Relaxed structures from a DFT study of these cases:
- C on O's site with added H near the interface of amorphous Al2O3 on amorphous InGaZnO4
- C on O's site near the interface of amorphous Al2O3 on amorphous InGaZnO4

They can include metastable forms and reference structures, such as a clean host or a free molecule. Learned potentials proposed many of the starting structures, and made any amorphous part.

A periodic cell (Al52CGa20In20O157Zn20, charge +3, net moment 1 μB), relaxed in r2SCAN:
270
Lattice="11 0 0 0 11 0 0 0 25.6374" pbc="T T T"
O 0.248 9.944 0.23
Ga 8.384 3.698 0.301
O 7.593 9.478 0.321
In 2.52 3.899 0.474
Zn 3.559 0.531 0.7
Zn 7.033 0.284 0.802
O 8.947 5.313 1.07
In 10.922 6.12 1.141
O 1.309 7.745 1.122
In 9.45 9.078 1.119
O 5.805 3.175 1.212
Ga 5.613 5.076 1.151
In 3.396 7.521 1.162
O 3.775 5.372 1.338
O 3.081 2.204 1.649
O 9.118 2.631 1.622
O 3.318 9.798 1.609
O 0.418 0.946 1.75
Zn 0.017 2.875 1.696
Zn 1.441 9.796 1.846
O 0.932 4.485 2.164
O 5.79 0.262 2.367
O 8.761 10.637 2.442
O 9.648 7.51 2.547
Ga 5.761 2.078 2.635
O 6.37 5.592 2.799
Zn 8.446 5.809 2.954
O 4.369 7.694 3.026
Ga 10.335 0.321 3.106
Ga 2.818 2.044 3.454
Zn 8.848 2.886 3.526
O 0.362 9.735 3.485
In 4.271 9.893 3.5
O 1.117 6.74 3.67
O 7.171 2.072 3.804
O 4.573 2.696 3.917
Zn 5.006 4.715 4.027
Ga 1.343 4.893 3.965
Ga 10.77 7.962 3.966
O 2.874 0.362 4.123
O 9.352 4.568 4.244
In 7.374 10.93 4.175
O 1.586 3.023 4.348
Zn 2.94 7.108 4.291
In 6.05 7.35 4.339
O 10.094 1.491 4.492
O 6.015 9.402 4.494
O 3.212 5.184 4.563
O 7.933 6.888 5.001
Zn 1.592 10.182 5.024
O 2.981 8.843 5.08
O 6.187 4.234 5.524
O 8.783 10.083 5.48
Ga 5.665 2.443 5.552
Zn 0.118 3.002 5.688
O 10.659 8.128 5.759
O 6.542 0.913 5.941
O 0.848 4.954 5.882
In 8.313 4.988 5.982
O 5.009 6.82 6.106
In 2.77 4.11 6.426
In 9.774 0.585 6.487
O 4.09 2.373 6.606
In 8.681 8.257 6.6
O 0.838 10.784 6.712
Zn 0.287 6.561 6.76
In 3.866 8.323 6.928
O 9.688 2.685 7.019
Zn 2.68 0.969 7.116
O 1.462 2.601 7.224
O 4.11 10.421 7.294
Zn 5.646 5.414 7.37
O 9.404 6.312 7.402
O 1.745 7.722 7.587
In 6.324 10.827 7.658
O 7.408 4.45 7.789
O 7.022 8.819 7.773
Ga 0.808 9.329 7.885
O 8.406 0.44 8.105
O 3.991 4.546 8.07
In 8.042 2.565 8.494
O 6.037 1.898 8.644
Ga 4.373 2.729 8.575
O 10.101 9.065 8.59
In 0.192 3.085 8.839
Zn 8.485 5.542 9.035
O 4.18 8.34 9.036
O 3.292 1.188 9.111
Ga 3.848 10.242 9.202
O 5.944 6.135 9.253
O 1.933 9.789 9.344
O 10.924 1.12 9.491
Zn 2.263 7.658 9.561
In 6.3 8.174 9.646
O 9.368 3.812 9.683
O 5.673 10.395 9.782
In 9.338 10.917 9.931
Zn 1.615 0.549 10.107
O 1.593 3.924 10.126
Ga 9.99 7.919 10.114
O 8.319 7.099 10.223
Ga 4.696 5.295 10.293
O 0.505 6.96 10.347
O 4.492 3.437 10.398
Zn 6.064 1.241 10.542
O 8.018 1.457 10.558
O 3.205 6.422 10.735
Ga 2.859 3.025 11.235
O 9.776 9.398 11.276
In 1.346 5.469 11.597
O 2.207 1.388 11.699
In 9.01 2.852 11.7
O 3.383 9.344 11.818
O 5.906 8.493 11.945
O 5.438 5.925 11.984
Zn 7.521 6.312 11.958
Ga 4.248 7.518 11.951
O 5.185 1.222 12.227
O 10.87 3.4 12.37
O 8.15 4.591 12.43
Zn 4.979 10.328 12.402
O 2.81 4.25 12.589
O 10.175 1.164 12.746
Ga 1.018 1.226 13.063
Ga 9.794 8.92 13.06
O 8.3 7.759 13.204
O 0.538 8.211 13.35
Ga 2.279 9.068 13.3
Zn 4.38 4.911 13.414
O 0.412 5.527 13.499
O 3.254 7.304 13.463
Ga 5.915 2.032 13.666
O 7.781 2.17 13.67
Ga 6.691 8.445 13.759
O 1.509 10.685 13.902
O 5.883 3.837 14.013
Al 0.058 3.921 14.149
Al 7.746 4.062 14.065
O 6.238 10.194 14.059
O 1.031 2.457 14.365
O 9.518 9.973 14.53
Al 0.599 6.893 14.555
In 9.302 1.111 14.795
O 9.408 3.701 14.877
O 7.489 5.567 15.057
O 3.114 9.194 15.083
O 5.757 7.602 15.218
O 4.142 5.687 15.342
Al 3.627 7.475 15.295
O 5.333 1.458 15.366
O 10.196 7.216 15.549
O 1.947 6.71 15.63
Al 1.953 10.401 15.644
Al 6.182 10.931 15.661
O 3.084 3.386 15.844
Al 5.841 5.695 15.826
O 0.662 4.257 16.003
Al 9.847 8.971 15.975
Al 1.438 2.497 16.102
Al 2.465 5.03 16.066
Al 8.648 6.492 16.07
O 7.828 0.322 16.21
O 2.261 0.962 16.308
Al 4.616 2.761 16.41
O 8.216 8.266 16.353
O 0.466 9.642 16.369
O 10.554 1.857 16.506
Al 9.814 3.548 16.697
O 5.756 4.106 16.784
O 5.539 9.752 16.8
Al 6.539 8.23 16.916
O 8.957 5.139 17.212
O 8.086 2.806 17.266
O 3.936 7.64 17.277
O 6.686 6.398 17.364
Al 7.29 4.325 17.627
O 2.731 10.135 17.706
Al 7.91 1.144 17.776
O 2.494 5.207 17.837
Al 4.191 9.283 17.833
O 4.3 1.922 17.921
Al 2.643 1.027 18.134
O 1.561 2.57 18.058
Al 0.977 9.559 18.081
Al 2.739 6.855 18.349
O 10.352 3.513 18.508
Al 10.902 1.774 18.63
O 1.381 7.927 18.586
O 10.212 9.084 18.601
O 6.489 0.553 18.664
Al 1.197 4.281 18.696
O 6.743 8.5 18.712
O 0.887 0.185 18.842
O 9.332 0.812 18.761
O 0.168 5.722 19.02
Al 7.225 6.793 19.139
Al 9.478 5.035 19.216
O 7.462 4.736 19.343
O 8.96 6.819 19.314
Al 10.701 7.436 19.299
Al 5.106 1.528 19.461
O 4.56 9.348 19.641
Al 9.499 10.302 19.655
Al 6.393 9.981 19.763
O 3.342 0.891 19.893
O 3.499 6.712 19.944
O 0.476 1.909 20.447
O 1.994 4.192 20.368
O 5.989 6.409 20.382
O 5.927 2.844 20.479
O 7.997 10.181 20.489
Al 0.989 0.185 20.721
Al 4.865 7.774 20.716
Al 6.186 4.652 20.782
O 5.582 0.368 20.902
O 2.104 9.727 20.905
Al 3.772 10.494 20.934
O 9.739 4.695 20.953
O 0.047 7.498 21.043
Al 2.978 5.485 21.099
O 10.448 10.378 21.096
Al 1.335 2.974 21.486
O 6.204 8.795 21.487
Al 6.62 1.686 21.754
O 4.431 4.684 21.821
Al 0.034 5.767 21.784
Al 1.616 8.144 21.78
O 1.79 6.275 22.132
O 3.665 8.087 22.055
Al 7.613 9.641 22.108
O 8.243 2.376 22.224
O 7.176 4.855 22.34
Al 8.887 4.161 22.401
O 1.012 0.46 22.541
O 2.721 2.424 22.527
O 0.446 3.96 22.619
O 3.868 10.86 22.784
Al 4.162 3.329 22.939
Al 10.607 10.26 22.875
O 7.126 0.174 23.012
O 9.049 9.095 22.999
O 5.559 2.212 23.139
O 9.792 5.916 23.105
Al 2.475 0.819 23.324
O 0.733 8.843 23.284
Al 5.418 0.071 23.686
Al 9.347 7.479 23.717
Al 4.092 8.277 23.69
Al 8.618 1.62 23.818
Al 6.709 5.701 23.788
O 7.605 7.188 24.127
O 9.992 0.538 24.17
O 9.312 3.516 24.192
O 5.068 6.606 24.23
O 5.465 9.293 24.173
Al 0.095 3.938 24.311
O 4.123 3.524 24.697
O 2.804 8.214 24.812
O 2.147 0.541 24.988
Al 0.99 8.444 25.033
Al 6.68 8.385 25.049
Al 5.724 2.615 25.074
O 6.71 4.527 25.107
O 7.509 1.935 25.205
O 0.999 5.162 25.186
O 10.235 7.679 25.235
O 5.207 0.829 25.285
O 0.599 2.6 25.358
Al 0.426 0.77 25.495
C 5.347 6.914 25.532

A periodic cell (Al52CGa20In20O157Zn20, charge +4), relaxed in r2SCAN:
270
Lattice="11 0 0 0 11 0 0 0 25.6374" pbc="T T T"
O 0.167 9.913 0.258
Ga 8.441 3.572 0.363
In 2.7 4.041 0.485
O 7.329 8.804 0.688
Zn 3.577 0.533 0.757
O 4.089 5.662 0.991
In 10.986 6.03 1.05
O 1.298 7.64 1.017
In 9.418 8.871 1.121
O 5.894 3.157 1.214
Ga 5.839 5.045 1.201
O 9.088 5.168 1.177
In 3.337 7.664 1.25
O 3.065 2.289 1.624
O 9.136 2.512 1.702
O 3.214 9.774 1.694
O 0.418 0.891 1.786
Zn 0.062 2.876 1.768
Zn 1.372 10.001 1.862
Zn 6.811 10.123 2.004
O 1.097 4.502 2.079
O 5.301 0.265 2.201
O 8.747 10.385 2.48
Ga 5.724 1.98 2.591
O 9.758 7.377 2.578
O 6.451 5.591 2.868
Zn 8.565 5.751 3.013
Ga 10.268 0.275 3.082
O 4.445 7.733 3.061
Ga 2.793 2.046 3.443
O 0.341 9.703 3.51
Zn 8.735 2.817 3.553
In 4.242 9.92 3.605
O 1.298 6.727 3.672
O 7.091 1.856 3.789
O 4.57 2.658 3.897
Ga 1.377 4.856 3.949
Ga 10.891 7.883 3.966
O 6.367 9.511 3.968
Zn 5.089 4.683 4.117
O 2.81 0.371 4.156
O 1.376 2.933 4.169
O 9.333 4.451 4.3
In 6.191 7.421 4.306
Zn 3.098 7.043 4.426
O 9.812 1.331 4.477
O 3.244 5.063 4.547
In 7.763 0.035 4.667
Zn 1.567 10.101 5.038
O 7.999 6.887 5.084
O 3.093 8.847 5.15
Ga 5.635 2.34 5.562
Zn 0.007 2.767 5.624
O 6.246 4.106 5.551
O 0.841 4.846 5.83
O 10.761 8.028 5.754
In 8.327 4.953 6.026
O 5.052 6.797 6.008
O 8.972 10.1 5.989
O 6.53 0.859 6.12
In 2.716 4.006 6.426
O 4.049 2.279 6.571
Zn 0.363 6.454 6.749
In 8.801 8.168 6.78
O 1.011 10.643 6.806
In 3.99 8.262 7.031
Zn 2.734 0.831 7.123
O 1.411 2.467 7.129
O 9.675 2.507 7.108
In 9.992 0.377 7.281
Zn 5.652 5.366 7.397
O 9.495 6.205 7.421
O 4.205 10.334 7.424
O 1.89 7.544 7.595
O 7.43 4.457 7.833
O 6.979 8.741 7.798
Ga 0.938 9.121 7.888
In 6.364 10.801 7.902
O 3.983 4.488 7.991
Ga 4.327 2.693 8.55
O 10.198 8.906 8.482
O 8.334 0.365 8.588
In 8.012 2.572 8.589
O 5.999 1.905 8.661
In 0.222 3.072 8.786
O 3.266 1.15 9.095
Zn 8.551 5.539 9.071
O 4.23 8.263 9.136
O 10.841 0.999 9.309
O 5.917 6.07 9.276
O 1.952 9.68 9.386
Ga 3.853 10.148 9.357
Zn 2.269 7.511 9.611
O 9.452 3.847 9.658
In 6.339 8.104 9.701
Zn 1.566 0.492 9.984
O 1.653 3.933 9.984
O 5.637 10.42 9.982
Ga 10 7.978 10.128
O 8.329 7.109 10.23
O 4.488 3.392 10.386
Ga 4.704 5.257 10.373
O 0.475 6.946 10.385
In 9.272 0.251 10.57
Zn 5.936 1.471 10.609
O 7.868 1.829 10.721
O 3.19 6.34 10.805
Ga 2.813 3.02 11.178
O 9.726 9.386 11.332
O 2.055 1.413 11.559
In 1.19 5.358 11.625
In 9.137 3.114 11.729
O 3.451 9.341 11.749
O 5.417 5.894 12.039
Zn 7.502 6.408 12.012
Ga 4.245 7.483 11.974
O 5.958 8.415 11.993
O 5.127 1.237 12.301
O 10.992 3.649 12.294
Zn 5.1 10.314 12.288
O 10.032 1.041 12.468
O 8.104 4.696 12.494
O 2.77 4.18 12.582
Ga 0.843 1.295 12.899
Ga 9.81 8.962 13.151
Ga 2.308 9.133 13.223
O 8.332 7.776 13.312
Zn 4.314 4.855 13.433
O 0.557 8.312 13.396
O 3.234 7.384 13.483
O 0.511 5.655 13.632
Ga 5.928 2.036 13.7
O 1.518 10.784 13.734
O 7.793 2.223 13.773
Ga 6.707 8.464 13.825
O 5.85 3.841 14.048
Al 0.045 4.019 14.092
Al 7.706 4.102 14.104
O 6.281 10.22 14.057
O 0.715 2.355 14.36
Al 0.641 7.035 14.635
O 9.513 10.027 14.622
In 9.31 1.137 14.786
O 9.4 3.844 14.862
O 7.436 5.601 15.104
O 3.102 9.29 15.057
O 5.708 7.629 15.244
O 4.087 5.722 15.328
Al 3.611 7.549 15.294
O 5.317 1.467 15.389
Al 1.906 10.515 15.453
O 10.232 7.327 15.644
O 1.959 6.807 15.739
Al 6.191 10.954 15.661
O 3.034 3.411 15.776
Al 5.776 5.734 15.832
O 0.662 4.276 15.967
Al 8.672 6.554 15.989
Al 1.379 2.526 16.052
Al 2.424 5.071 16.06
Al 9.825 9.064 16.145
O 7.817 0.381 16.236
O 2.225 0.999 16.264
O 8.157 8.278 16.328
O 0.519 9.733 16.28
Al 4.581 2.803 16.364
O 10.501 1.917 16.558
Al 9.802 3.638 16.656
O 5.698 4.146 16.784
O 5.554 9.782 16.811
Al 6.502 8.227 16.93
O 8.971 5.248 17.206
O 8.062 2.922 17.26
O 3.933 7.696 17.287
O 6.604 6.401 17.413
Al 7.243 4.444 17.595
Al 7.863 1.254 17.762
Al 4.195 9.335 17.821
O 2.78 10.244 17.794
O 4.268 1.99 17.896
O 2.432 5.238 17.855
O 1.548 2.606 18.029
Al 1.048 9.656 17.96
Al 2.637 1.099 18.086
Al 2.707 6.904 18.316
O 10.113 9.179 18.343
Al 10.863 1.828 18.54
O 10.384 3.628 18.457
O 1.335 8.001 18.472
O 6.455 0.617 18.678
Al 1.177 4.29 18.741
O 6.726 8.519 18.721
O 0.823 0.218 18.777
O 9.272 0.916 18.762
Al 9.448 5.097 19.141
Al 10.668 7.571 19.147
O 0.2 5.816 19.239
Al 7.201 6.819 19.16
O 7.479 4.817 19.329
O 8.963 6.893 19.294
Al 5.078 1.606 19.426
O 4.556 9.376 19.639
Al 9.474 10.366 19.557
Al 6.365 10.014 19.721
O 3.323 0.991 19.9
O 3.465 6.751 19.94
O 0.429 1.931 20.367
O 5.987 2.878 20.427
O 1.939 4.136 20.418
O 7.979 10.195 20.437
O 6.006 6.442 20.461
Al 0.968 0.231 20.63
Al 6.277 4.69 20.85
O 9.768 4.664 20.845
Al 4.832 7.785 20.765
Al 3.746 10.543 20.834
O 5.54 0.384 20.928
O 0.011 7.798 20.878
O 2.099 9.793 20.853
O 10.431 10.433 21.003
Al 2.935 5.464 21.051
Al 10.872 6.044 21.376
Al 1.225 2.927 21.513
O 6.147 8.839 21.509
Al 6.615 1.721 21.656
O 4.409 4.636 21.737
Al 1.604 8.184 21.685
O 1.628 6.286 21.939
Al 7.595 9.626 22.039
O 3.575 8.145 22.084
O 8.327 2.14 22.191
Al 9.152 3.766 22.197
O 7.403 4.638 22.305
O 1.012 0.495 22.478
O 2.653 2.5 22.617
O 10.993 3.453 22.654
O 9.819 6.18 22.835
Al 10.614 10.307 22.777
Al 4.188 3.332 22.911
O 9.053 9.21 22.927
O 3.778 10.771 22.889
O 5.515 2.099 23.037
O 7.138 0.09 23.074
O 0.705 8.859 23.251
Al 2.393 0.899 23.385
Al 9.471 7.655 23.597
Al 3.806 9.019 23.555
Al 5.434 0.175 23.684
Al 8.41 1.242 23.759
Al 7.869 5.396 23.843
O 4.469 6.185 23.894
O 7.717 7.181 24.023
O 9.937 0.445 24.131
O 9.181 4.152 24.232
O 5.449 9.325 24.195
Al 0 3.895 24.328
O 4.243 3.548 24.671
C 5.132 6.678 24.659
Al 6.614 8.22 24.884
O 2.823 8.461 24.851
O 2.034 0.618 25.04
O 7.533 2.172 24.979
Al 0.984 8.485 25.032
Al 5.736 2.552 25.105
O 1.119 5.027 25.061
O 5.082 0.895 25.217
O 10.239 7.648 25.186
O 6.846 4.862 25.258
O 0.157 2.541 25.404
Al 0.277 0.754 25.507

A periodic cell (Al52CGa20In20O157Zn20, charge +4), relaxed in r2SCAN:
270
Lattice="11 0 0 0 11 0 0 0 25.6374" pbc="T T T"
O 0.178 9.922 0.198
Ga 8.499 3.484 0.286
In 2.427 3.718 0.321
O 7.442 9.293 0.376
O 4.612 6.079 0.536
Zn 3.628 0.593 0.743
Zn 6.802 0.092 0.773
O 1.404 7.779 1.045
In 9.372 8.999 1.095
O 8.252 5.155 1.216
In 0.12 6.165 1.161
In 3.453 7.913 1.188
O 5.809 3.199 1.276
Ga 6.384 4.977 1.279
O 3.073 2.251 1.689
O 9.431 2.729 1.657
O 3.255 9.937 1.733
O 0.442 0.854 1.758
Zn 1.376 9.962 1.819
Zn 0.301 2.796 2.051
O 1.159 4.559 2.054
O 5.507 0.285 2.222
O 9.757 7.334 2.474
O 8.794 10.462 2.519
Ga 5.767 2.025 2.668
O 6.296 5.622 3.01
O 4.393 7.742 3.013
Ga 10.338 0.242 3.148
Zn 8.495 5.815 3.176
Ga 2.857 2.031 3.518
Zn 8.874 2.81 3.528
O 0.391 9.664 3.495
O 1.22 6.706 3.598
In 4.317 9.956 3.616
O 7.261 1.869 3.668
Ga 10.844 7.883 3.937
O 4.608 2.637 3.98
O 1.332 2.928 4.019
Ga 1.387 4.863 3.959
Zn 5.058 4.665 4.199
O 2.872 0.379 4.255
O 9.403 4.467 4.295
Zn 3.034 7.058 4.32
In 6.121 7.385 4.381
O 6.16 9.432 4.392
In 7.613 10.913 4.414
O 10.014 1.388 4.508
O 3.214 5.078 4.567
O 8.007 6.823 5.01
Zn 1.597 10.072 5.042
O 3.066 8.802 5.113
Zn 0.049 2.839 5.612
O 6.286 4.082 5.577
Ga 5.627 2.358 5.682
O 10.711 8.008 5.711
O 0.855 4.862 5.824
O 8.909 10.098 5.803
O 6.56 0.862 6.008
In 8.363 4.882 6.055
O 5.02 6.734 6.066
In 2.723 4.104 6.525
O 4.023 2.339 6.616
In 8.782 8.189 6.73
Zn 0.335 6.477 6.765
O 0.955 10.663 6.761
In 9.917 0.466 7.015
In 3.943 8.259 6.991
Zn 2.708 0.86 7.093
O 1.411 2.509 7.096
O 9.643 2.617 7.055
O 4.176 10.349 7.348
O 9.475 6.201 7.404
Zn 5.677 5.405 7.462
O 1.836 7.58 7.581
O 6.985 8.718 7.766
In 6.381 10.776 7.774
O 7.416 4.464 7.866
Ga 0.893 9.178 7.899
O 4.005 4.518 8.067
O 8.36 0.379 8.444
O 10.161 8.872 8.452
O 5.996 1.879 8.608
In 8.006 2.565 8.584
Ga 4.332 2.692 8.595
In 0.207 3.061 8.78
O 3.262 1.14 9.079
Zn 8.556 5.529 9.085
O 4.2 8.277 9.089
O 10.864 0.99 9.202
O 5.913 6.095 9.325
Ga 3.853 10.171 9.272
O 1.944 9.7 9.369
Zn 2.261 7.533 9.604
O 9.445 3.824 9.665
In 6.319 8.135 9.695
O 5.659 10.391 9.869
Zn 1.556 0.51 9.982
O 1.662 3.892 9.977
Ga 9.991 7.936 10.092
O 8.316 7.096 10.223
In 9.326 0.21 10.44
O 4.496 3.381 10.407
Ga 4.687 5.253 10.387
O 0.471 6.912 10.359
Zn 5.979 1.336 10.563
O 7.889 1.751 10.661
O 3.178 6.347 10.799
Ga 2.821 2.993 11.195
O 9.745 9.365 11.271
O 2.074 1.379 11.577
In 1.181 5.329 11.616
In 9.128 3.034 11.735
O 3.408 9.332 11.773
Zn 7.493 6.367 11.994
Ga 4.22 7.478 11.984
O 5.913 8.435 11.976
O 5.406 5.895 12.056
O 5.148 1.206 12.262
O 10.976 3.632 12.288
O 10.054 1.006 12.363
Zn 5.016 10.301 12.362
O 8.109 4.655 12.47
O 2.776 4.173 12.576
Ga 0.831 1.251 12.897
Ga 9.794 8.948 13.085
Ga 2.272 9.11 13.246
O 8.306 7.78 13.255
Zn 4.322 4.836 13.438
O 0.528 8.275 13.385
O 3.214 7.368 13.493
O 0.533 5.608 13.638
Ga 5.942 2.005 13.671
O 7.814 2.187 13.736
Ga 6.686 8.449 13.799
O 1.47 10.749 13.776
O 5.862 3.805 14.021
Al 0.025 3.986 14.089
Al 7.707 4.088 14.089
O 6.249 10.203 14.061
O 0.684 2.32 14.357
Al 0.628 6.995 14.627
O 9.507 10.019 14.557
In 9.301 1.123 14.815
O 9.386 3.807 14.872
O 7.428 5.597 15.075
O 3.063 9.263 15.077
O 5.703 7.629 15.238
O 4.091 5.706 15.318
Al 3.596 7.53 15.304
O 5.32 1.458 15.367
Al 1.862 10.471 15.504
O 10.194 7.282 15.597
O 1.943 6.78 15.74
Al 6.173 10.939 15.664
O 3.024 3.378 15.756
Al 5.78 5.739 15.835
O 0.652 4.237 15.999
Al 2.432 5.046 16.044
Al 8.643 6.522 16.023
Al 9.806 9.022 16.036
Al 1.361 2.493 16.053
O 7.808 0.332 16.243
O 2.201 0.97 16.274
O 8.161 8.278 16.328
O 0.456 9.698 16.337
Al 4.577 2.784 16.355
O 10.484 1.873 16.559
Al 9.781 3.59 16.68
O 5.697 4.137 16.771
O 5.526 9.778 16.815
Al 6.5 8.24 16.93
O 8.929 5.186 17.202
O 8.037 2.851 17.259
O 3.931 7.68 17.286
O 6.619 6.414 17.39
Al 7.244 4.382 17.591
Al 7.865 1.19 17.784
O 2.503 5.205 17.827
Al 4.169 9.323 17.828
O 2.733 10.207 17.794
O 4.268 1.954 17.881
O 1.528 2.574 18.039
Al 0.986 9.605 18.038
Al 2.621 1.065 18.093
Al 2.709 6.875 18.316
O 10.329 3.546 18.492
O 10.164 9.109 18.515
Al 10.851 1.793 18.594
Al 1.169 4.295 18.646
O 1.366 7.975 18.57
O 6.454 0.577 18.71
O 6.741 8.525 18.722
O 0.811 0.196 18.843
O 9.272 0.852 18.789
O 0.156 5.76 18.957
Al 7.203 6.815 19.14
Al 9.464 5.072 19.17
Al 10.683 7.467 19.243
O 7.439 4.774 19.316
O 8.943 6.85 19.318
Al 5.068 1.565 19.422
O 4.558 9.368 19.648
Al 9.476 10.315 19.62
Al 6.378 9.986 19.772
O 3.337 0.955 19.882
O 3.457 6.751 19.949
O 1.957 4.196 20.334
O 0.428 1.91 20.446
O 5.939 2.853 20.418
O 5.963 6.432 20.394
O 7.983 10.197 20.495
Al 0.927 0.196 20.705
Al 6.186 4.666 20.721
Al 4.835 7.788 20.752
Al 3.728 10.518 20.84
O 9.757 4.711 20.902
O 2.077 9.77 20.884
O 5.541 0.378 20.979
O 0.05 7.52 20.993
Al 2.962 5.471 21.059
O 10.412 10.35 21.089
Al 1.305 2.984 21.445
O 6.19 8.812 21.507
Al 6.65 1.731 21.659
O 4.413 4.627 21.749
Al 0.016 5.799 21.727
Al 1.626 8.123 21.715
O 1.773 6.259 22.098
O 3.608 8.165 22.064
Al 7.625 9.621 22.103
O 8.268 2.357 22.213
O 7.225 4.794 22.234
Al 8.944 4.118 22.349
O 2.698 2.41 22.507
O 0.978 0.438 22.55
O 0.393 3.926 22.593
Al 4.154 3.309 22.898
Al 10.597 10.22 22.862
O 3.796 10.791 22.864
O 7.225 0.196 23.029
O 9.037 9.051 23.03
O 5.55 2.155 23.083
O 9.794 5.916 23.069
O 0.754 8.821 23.264
Al 2.403 0.861 23.354
Al 3.863 9.032 23.52
Al 5.481 0.239 23.602
Al 6.755 5.579 23.69
Al 9.311 7.429 23.744
Al 8.529 1.46 23.765
O 5.073 6.254 24.016
O 7.57 7.096 24.148
O 5.482 9.426 24.119
O 9.975 0.508 24.162
O 9.316 3.555 24.206
Al 0.071 3.924 24.282
O 4.072 3.443 24.678
O 2.877 8.498 24.829
Al 6.522 8.298 24.948
O 2.144 0.541 25.028
O 6.677 4.36 24.957
Al 1.011 8.491 25.01
Al 5.753 2.691 25.109
O 0.995 5.161 25.135
O 5.221 0.893 25.243
C 5.158 6.739 25.193
O 7.555 1.877 25.254
O 0.631 2.587 25.318
O 10.231 7.602 25.267
Al 0.38 0.769 25.484
